| crystal | space group | method | result |
|---|---|---|---|
| RaYbAgSe3 (radium ytterbium silver selenide) | Cmcm | r²SCAN+rVV10 | states at the Fermi level per eV per atom of its element (Ag 4d) 0.11; states at the Fermi level per eV per atom of its element (Ra 6d) 0.031; states at the Fermi level per eV per atom of its element (Yb 5d) 0.036; states at the Fermi level per eV per atom of its element (Yb 4f) 1.76; states at the Fermi level per eV per atom of its element (Se 4p) 0.26 |
| La2CF | R-3m | r2SCAN meta-GGA | states at the Fermi level per eV per atom of its element (La 5d) 0.60; states at the Fermi level per eV per atom of its element (La 4f) 0.070; states at the Fermi level per eV per atom of its element (C 2p) 0.063; states at the Fermi level per eV per atom of its element (F 2p) 0.026 |
| TiV5Pd2 | P-4m2 | r2SCAN meta-GGA | states at the Fermi level per eV per atom of its element (Ti 3d) 0.76; states at the Fermi level per eV per atom of its element (V 3d) 1.12; states at the Fermi level per eV per atom of its element (Pd 4d) 0.33 |
| CaIr2ZnSi (calcium iridium zinc silicide) | P4/nmm | r2SCAN meta-GGA | states at the Fermi level per eV per atom of its element (Ca 3d) 0.13; states at the Fermi level per eV per atom of its element (Ir 5d) 0.23; states at the Fermi level per eV per atom of its element (Zn 3d) 0.010; states at the Fermi level per eV per atom of its element (Si 3p) 0.17 |
| NdNi12B6 (neodymium nickel boride) | Cmc21 | r2SCAN meta-GGA | states at the Fermi level per eV per atom of its element (Nd 5d) 0.48; states at the Fermi level per eV per atom of its element (Ni 3d) 0.48; states at the Fermi level per eV per atom of its element (B 2p) 0.25 |
| Ba5PdN (barium palladium nitride) | C2/c | r2SCAN meta-GGA | states at the Fermi level per eV per atom of its element (Ba 5d) 0.52; states at the Fermi level per eV per atom of its element (Pd 4d) 0.022; states at the Fermi level per eV per atom of its element (N 2p) 0.13 |
| Hf6Al6N (hafnium aluminum nitride) | Fd-3m | r2SCAN meta-GGA | states at the Fermi level per eV per atom of its element (Hf 5d) 0.71; states at the Fermi level per eV per atom of its element (Al 3p) 0.19; states at the Fermi level per eV per atom of its element (N 2p) 0.039 |
| PdSnTe3 (palladium tin telluride) | P21/m | r²SCAN+rVV10 | states at the Fermi level per eV per atom of its element (Pd 4d) 0.28; states at the Fermi level per eV per atom of its element (Sn 5s) 0.095; states at the Fermi level per eV per atom of its element (Sn 5p) 0.18; states at the Fermi level per eV per atom of its element (Te 5s) 0.023; states at the Fermi level per eV per atom of its element (Te 5p) 0.37 |
| HfNbMo14 intermetallic | Cmmm | r2SCAN meta-GGA | states at the Fermi level per eV per atom of its element (Hf 5d) 0.26; states at the Fermi level per eV per atom of its element (Nb 4d) 0.33; states at the Fermi level per eV per atom of its element (Mo 4d) 0.45 |
| LaCo2B2 (lanthanum cobalt boride) | I4/mmm | r2SCAN meta-GGA | states at the Fermi level per eV per atom of its element (La 5d) 0.54; states at the Fermi level per eV per atom of its element (La 4f) 0.10; states at the Fermi level per eV per atom of its element (Co 3d) 0.45; states at the Fermi level per eV per atom of its element (B 2p) 0.17 |
| Hf5Re24 | I-43m | r2SCAN meta-GGA | states at the Fermi level per eV per atom of its element (Hf 5d) 0.47; states at the Fermi level per eV per atom of its element (Re 5d) 0.77 |
| Au5As (gold arsenide) | P4/mmm | r2SCAN meta-GGA | states at the Fermi level per eV per atom of its element (Au 5d) 0.083; states at the Fermi level per eV per atom of its element (As 4s) 0.035; states at the Fermi level per eV per atom of its element (As 4p) 0.52 |
| YbNiC2 (ytterbium nickel carbide) | Amm2 | r2SCAN meta-GGA | states at the Fermi level per eV per atom of its element (Yb 5d) 0.27; states at the Fermi level per eV per atom of its element (Yb 4f) 3.84; states at the Fermi level per eV per atom of its element (Ni 3d) 0.33; states at the Fermi level per eV per atom of its element (C 2p) 0.12 |
| AuBiAs | P3m1 | r2SCAN meta-GGA | states at the Fermi level per eV per atom of its element (Au 5d) 0.12; states at the Fermi level per eV per atom of its element (Bi 6s) 0.034; states at the Fermi level per eV per atom of its element (Bi 6p) 0.46; states at the Fermi level per eV per atom of its element (As 4s) 0.037; states at the Fermi level per eV per atom of its element (As 4p) 0.69 |
| NiPdZn4 intermetallic | C2/m | r2SCAN meta-GGA | states at the Fermi level per eV per atom of its element (Ni 3d) 0.48; states at the Fermi level per eV per atom of its element (Pd 4d) 0.16; states at the Fermi level per eV per atom of its element (Zn 3d) 0.007 |
| Nb4WSi3 (niobium tungsten silicide) | I4/mcm | r2SCAN meta-GGA | states at the Fermi level per eV per atom of its element (Nb 4d) 0.85; states at the Fermi level per eV per atom of its element (W 5d) 0.82; states at the Fermi level per eV per atom of its element (Si 3p) 0.16 |
| Ca2Cu15Al2 intermetallic | R-3m | r2SCAN meta-GGA | states at the Fermi level per eV per atom of its element (Ca 3d) 0.36; states at the Fermi level per eV per atom of its element (Cu 3d) 0.11; states at the Fermi level per eV per atom of its element (Al 3p) 0.72 |
| Sc6Co5Cu | Immm | r2SCAN meta-GGA | states at the Fermi level per eV per atom of its element (Sc 3d) 0.36; states at the Fermi level per eV per atom of its element (Co 3d) 0.17; states at the Fermi level per eV per atom of its element (Cu 3d) 0.075 |
| C49 titanium disilicide | Cmcm | r2SCAN meta-GGA | states at the Fermi level per eV per atom of its element (Ti 3d) 0.52; states at the Fermi level per eV per atom of its element (Si 3p) 0.073 |
| La12Co5Ni | C2/m | r²SCAN+rVV10 | states at the Fermi level per eV per atom of its element (La 5d) 0.99; states at the Fermi level per eV per atom of its element (La 4f) 0.087; states at the Fermi level per eV per atom of its element (Co 3d) 0.26; states at the Fermi level per eV per atom of its element (Ni 3d) 0.10 |
| NpRu2RhB2 (neptunium ruthenium rhodium boride) | Cmmm | r2SCAN meta-GGA | states at the Fermi level per eV per atom of its element (Np 6d) 0.23; states at the Fermi level per eV per atom of its element (Np 5f) 1.17; states at the Fermi level per eV per atom of its element (Ru 4d) 0.50; states at the Fermi level per eV per atom of its element (Rh 4d) 0.32; states at the Fermi level per eV per atom of its element (B 2p) 0.11 |
| La5PtGe2 (lanthanum platinum germanide) | Pbam | r2SCAN meta-GGA | states at the Fermi level per eV per atom of its element (La 5d) 0.71; states at the Fermi level per eV per atom of its element (La 4f) 0.068; states at the Fermi level per eV per atom of its element (Pt 5d) 0.10; states at the Fermi level per eV per atom of its element (Ge 4s) 0.005; states at the Fermi level per eV per atom of its element (Ge 4p) 0.15 |
| Ca3Cu4Sb4 (calcium copper antimonide) | P-3m1 | r2SCAN meta-GGA | states at the Fermi level per eV per atom of its element (Ca 3d) 0.19; states at the Fermi level per eV per atom of its element (Cu 3d) 0.15; states at the Fermi level per eV per atom of its element (Sb 5s) 0.012; states at the Fermi level per eV per atom of its element (Sb 5p) 0.47 |
| Mg6AgGa2 | C2/m | r2SCAN meta-GGA | states at the Fermi level per eV per atom of its element (Ag 4d) 0.028; states at the Fermi level per eV per atom of its element (Ga 4s) 0.077; states at the Fermi level per eV per atom of its element (Ga 4p) 0.41 |